Computed values

CsRbBr₂F₂ (I4mm, No. 107), (1 0 0) surface, slab thickness = 6.2 Å | r2SCAN+D3(BJ) | electron affinity 3.62 eV
Hf₃AlN (Cmcm, No. 63), substitutional cobalt on the aluminum site, on 1 of 6 sublattice sites | r2SCAN | substitution energy 0.92 eV
NbCoTe₂ (Cmce, No. 64) | HSE06+D3(BJ) | density of electronic states g(E) within roughly 0.4 eV on either side of the Fermi level 0.471 states/eV per atom
Hf₂ZrSnSe₈ (P3m1, No. 156) | DD-RSH-CAM | computed widest band gap in the vicinity of the Fermi level 1.071 eV | computed HOMO-LUMO gap 1.071 eV
Sc₅RhAg₄ (P4/mmm, No. 123) | HSE06 (remark: doubtful: it includes the strain energy of another functional's geometry) | E_form -0.47 eV per atom
rhombohedral lanthanum gallium oxide (R3̄c, No. 167) | BEEF-vdW | computed widest band gap in the vicinity of the Fermi level 3.307 eV | computed HOMO-LUMO gap 3.307 eV [expt.: LaGaO3 (orthorhombic perovskite, Pnma): band gap 4.4 eV]
YCuZn (P6̄2m, No. 189), (101̄0) surface, slab thickness = 18.3 Å | vdW-DF2 | density of electronic states g(E) within roughly 0.2 eV on either side of the Fermi level 0.893 states/eV per atom
HfNbRh₆ (P4/mmm, No. 123), neutral antisite niobium on the rhodium sublattice (site 2 of 2), calculated in a cell of 32 atoms | HSE06 | density of electronic states g(E) within roughly 0.4 eV on either side of the Fermi level 0.444 states/eV per atom
Hf4S4SeTe3 (P3m1), La substituting for Hf (next to 3 S and 3 Se), 1 in 12 | MS1 (remark: doubtful: it includes the strain energy of another functional's geometry) | substitution energy -0.22 eV
HfNb2Ti3C6 (C2/m), neutral Ti-on-Nb antisite, 36-atom cell, from the pure elements | PBEsol | defect formation enthalpy ΔH_f -0.42 eV
YScO₃ (yttrium orthoscandate) (R3, No. 146), substitutional titanium on the scandium site (site 2 of 2), on 1 of 8 sublattice sites | PBE0 | computed HOMO-LUMO gap 3.490 eV | total spin moment m_s of the cell 1 μ_B | highest spin moment of any atom 0.740 μ_B
InAl₂NP₂ (Imm2, No. 44) | r2SCANh | computed E_g 1.83 eV
Ir₂Co₄Pt (Imm2, No. 44) | PET-OMat-S (machine-learned potential) | frequency of the lowest Γ-point optical mode (negative values denote imaginary frequencies) 70.14 1/cm
Zr₂AuAg (P4mm, No. 99), neutral antisite zirconium on the gold sublattice, calculated in a cell of 32 atoms | r2SCAN | density of electronic states g(E) within roughly 0.4 eV on either side of the Fermi level 0.644 states/eV per atom
1T'-tantalum(IV) telluride | HSE12 | density of electronic states g(E) within roughly 0.4 eV on either side of the Fermi level 0.271 states/eV per atom
Rh4NiPdZn6 (I4/mmm) | WC (remark: doubtful: it includes the strain energy of another functional's geometry) | alloy formation enthalpy from the P4/mmm parent compounds Rh₂PdZn₃ and Rh₂NiZn₃ 10.20 meV/atom
Pd₂In₃ (P3̄m1, No. 164), substitutional silver on the indium site (11-fold site), on 1 of 27 sublattice sites | r2SCAN | doped-site bond distance d_avg, averaged over the 11 nearest neighbours 2.987 Å | relative change in mean atomic volume -0.279 %
Sc3Ru2PdIn3 (P-62m), (10-10) surface, 13.2 Å film | r2SCAN | average nearest-neighbor distance 2.700 Å | slab thickness d between the centres of the outermost atoms 11.40 Å | shortest interatomic distance 2.523 Å
Mg5In (Amm2) | TM (remark: doubtful: it includes the strain energy of another functional's geometry) | E_form -0.04 eV per atom
Pt₃Ni₅ (R3m, No. 160), (112̄0) surface, slab thickness = 5.3 Å | PBEsol | magnetization M 0.58 μB per atom
AgSn (I4/m, No. 87) | r2SCAN+D3(BJ)-ATM | average volume per atom 22.2 A^3/atom
Ir2PdNi (R-3m), (11-20) surface, 5.4 Å film | PBEsol | density of electronic states g(E) within roughly 0.2 eV on either side of the Fermi level 1.820 states/eV per atom
In2Ga5P7 (Cm), Hf substituting for In (site 2 of 2), 1 in 4 | HISS | computed widest band gap in the vicinity of the Fermi level 1.808 eV | computed HOMO-LUMO gap 0.000 eV
NiSe (nickel(II) selenide) (P3̄m1, No. 164), neutral vacancy on the nickel sublattice, Ni-rich environment, 36 atoms per supercell | PET-OMat-S (machine-learned potential) (remark: doubtful: it includes the strain energy of another functional's geometry) | defect formation enthalpy ΔH_f 0.96 eV